Computed values

Task: estimate the AMSET (on r2SCAN's bands) result for hexagonal perovskite Ba₃MgSb₂O₉ (wavelength: 213, thickness: 1200, diameter: 40, bias: 3, gap: HSE06, bands: semilocal, electron mobility: 200) (remark: with an input set by hand).
Answer: μp in the photodiode 3.5 cm2/V·s

Q: What does Boltzmann equation in the hybrid HSE06+D3 give for Te₂SeO₇ (Pmn2₁, No. 31)?
A: The lattice thermal conductivity anisotropy ratio κ_max/κ_min at 300 K (BTE, HSE06) is 1.71, the off-diagonal share of the lattice thermal conductivity at 300 K in an HSE06 BTE calculation is 14.75 %, the average phonon broadening relative to mode frequency at 300 K from the BTE with the HSE06 hybrid functional is 2.84 %, the phonon thermal conductivity κph in the direction where it is lowest, from the Boltzmann equation with HSE06 at 300 K is 1.34 W/(m K) and the κl,avg (HSE06, T = 300 K) is 1.7 W/(m K).

Task: estimate the r2SCAN meta-GGA result for LaCo₆Si₄ (P6̄m2, No. 187).
Answer: maximum local magnetic moment 0.94 μ_B, μ_0M_s 0.00 T, absolute value of the spin polarization at EF 0.00 % and energy change from FM to the most stable non-FM ordering -21 meV per magnetic atom

Q: What does r2SCAN+rVV10 give for the (100) surface of Sb3TeSe3 (I-43m)?
A: The surface energy per unit area is 0.27 J/m².